{"formula": "AlNiTa₄", "sg": "I422", "xc": "DFT (r2SCAN)", "density [g/cm³]": 13.78, "energy above competing phases [meV/atom]": 75, "cohesive energy [eV/atom]": 6.88, "states at Fermi level [per eV per atom]": 1.04}